First-principles data

ordered SiSe0.5S0.5 [P2_1/m, #11] by r2SCAN+rVV10 → magnetic moment 0.00 μB per atom
CuMgAuSiTe4 [I-4, #82] by HSE06+D3 → formation energy -0.27 eV per atom
(0001) V3SCl7 surface [P3m1, #156] by r2SCAN+rVV10 → surface energy 0.13 J/m²
GaSiO3 [C2/c] by r2SCAN → shear modulus 62 GPa, Young's modulus 161 GPa
Zn3Ta2O8 [C2/c, #15] by r2SCAN → electronic permittivity 4.16, lowest optical vibration at Γ 68 cm⁻¹, highest vibration at Γ, with the longitudinal shift 823 cm⁻¹, lowest polar vibration 143 cm⁻¹, static birefringence 0.96
antipovite (Cu5O2(PO4)2) by r2SCAN+U → density 4.76 g/cm³, energy above competing phases 10 meV/atom
K2Cu9CdV6O26 [Pm, #6] by r2SCAN+U → formation energy -1.70 eV per atom
VSb2O5 [Pnma, #62] by r2SCAN+U → lowest optical vibration at Γ 28 cm⁻¹